At the DFT-PBEsol level, a neutral vacancy on the Al sublattice (4-fold site) in Al₃NbNi₂ (P4/mmm, No. 123) (24-atom cell) shows a DOS within ~0.4 eV of EF of 0.510 states/eV per atom.
According to DFT-r2SCAN, Zr substituting for Ca in Au₂CaGa₄Y (Amm2, No. 38) (1 in 4) has a substitution energy E_sub of 0.74 eV.
At the PET-OMat-S (machine-learned potential) level, AlGaTi (0 0 1) (I4₁/amd, No. 141) (12.0 Å film) shows a surface energy per unit area of 1.57 J m-2.
At the DFT-r2SCAN level, a neutral vacancy on the Ca sublattice (20-fold site) in Ag₂Al₇Ca₃ (R-3m, No. 166) (48-atom cell) shows a DOS within ~0.4 eV of EF of 0.376 states/eV per atom.
According to rev-vdW-DF2, Nb₃S₈W (R-3m, No. 166) has a DOS within ~0.4 eV of EF of 0.499 states/eV per atom and a mixing enthalpy with respect to R-3m NbS₂ and R-3m WS₂ of 4.785 meV atom⁻¹.
Experimentally, undoped Ga2O3 (C2/m) has a band gap of 4.9 eV (bulk). At the DD-r²SCANH level, Cu substituting for Ga (4-fold site) in β-Ga2O3 (C2/m) (1 in 12) shows a computed widest band gap in the vicinity of the Fermi level of 3.157 eV, a computed energy separation between the highest filled and lowest empty states of 3.157 eV, a M_tot per cell of 2 μ_B and a maximum local spin moment of 1.138 μ_B.
According to DFT-r2SCAN, Au₂Cd₃Ni (P4/mmm, No. 123) has an atomic volume of 17.5 Å³ per atom.
According to DFT-r2SCAN, neutral In on the Ga site in ordered Hf₂In₀.₅Ga₀.₅ (P4/mcc, No. 124) (24-atom cell, from the pure elements) has a formation energy E_f of 1.15 eV.
According to DFT-PBEsol, a free-standing 2D crystal of Bi₂Sb₂Se₃Te₃ has an electron affinity (EA) of 4.91 eV.
According to DFT-PBEsol, Nb substituting for Pd in TiPdGe (P-62m) (11.1% Nb) has a DOS within ~0.4 eV of EF of 0.599 states/eV per atom.
At the SevenNet-l3i5 (machine-learned potential) level, CaNi4Sb2 (I4/mcm) shows a lowest q = 0 optical phonon frequency ν_opt (minus sign if imaginary) of 77.08 cm-1.
According to rev-vdW-DF2, Nb substituting for W (next to 6 Te) in S₅Te₃V₂W₂ (P3m1, No. 156) (1 in 6) has a DOS within ~0.4 eV of EF of 0.480 states/eV per atom, an electron spin polarization in an energy window around EF of -16.19 %, a M_tot per cell of 4.417 μ_B and a maximum local spin moment of 0.753 μ_B.
According to DFT-r2SCAN, Au₂Cu₈Ge (1 1 0) (C2/m, No. 12) (9.6 Å film) has a work function φ of 4.58 eV.
According to DFT-r2SCAN, a neutral vacancy on the Ag sublattice in Ag₃Se₄V (P-43m, No. 215) (32-atom cell) has a mean radial displacement of the defect's first coordination shell (positive outward) of -0.224 Å and a largest atomic shift in the host crystal of 0.224 Å.
At the DFT-HSE06 level, a neutral vacancy on the As sublattice (site 3 of 3) in As₂Ga₃Sb (P-4m2, No. 115) (24-atom cell) shows a computed energy separation between the highest filled and lowest empty states of 0.000 eV.
According to LDA+U, Cr substituting for Al in orthorhombic AlO₃Y (1 in 8) has a M_tot per cell of 3 μ_B and a maximum local spin moment of 2.765 μ_B.
According to r²SCAN+rVV10, Fe₅Pd₇ (1 0 0) (C2/m, No. 12) (13.2 Å film) has a DOS within ~0.2 eV of EF of 0.680 states/eV per atom, an electron spin polarization in an energy window around EF of -59.44 % and a maximum local spin moment of 3.470 μ_B.
At the DFT (LDA) level, Ca₃Ga₃Ni₂ (0 1 0) (C2/m, No. 12) (10.2 Å film) shows a work function φ of 3.16 eV.
According to DFT-HSE06, Cd substituting for Rh (site 2 of 2) in NbRh (Pmma, No. 51) (16.7% Cd) has a DOS within ~0.4 eV of EF of 0.489 states/eV per atom.
According to AM05, neutral interstitial Zn in ordered Cd₀.₅Zn₀.₅Te (P3m1, No. 156) (36-atom cell, from the pure elements) (remark: doubtful: it includes the strain energy of another functional's geometry) has a formation energy E_f of 1.54 eV.
According to PET-OMAD-S (machine-learned potential), PtZnZr₄ (C2/m, No. 12) has an atomic volume of 19.5 Å³ per atom.
According to HSEsol, Sn₅Te₆ (1 1 0) (C2/m, No. 12) (6.2 Å film) has a DOS within ~0.2 eV of EF of 0.320 states/eV per atom.
At the DFT-r2SCAN level, Cl substituting for Se (site 1 of 3) in Nb₂S₅Se₃W₂ (P1, No. 1) (1 in 6) (remark: doubtful: it includes the strain energy of another functional's geometry) shows a substitution energy E_sub of 0.50 eV.
At the r²SCAN+SOC level, neutral Si on the Rh site in AsRh₂SiSr (I4mm, No. 107) (25-atom cell, from the pure elements) (remark: doubtful: it includes the strain energy of another functional's geometry) shows a formation energy E_f of 2.37 eV.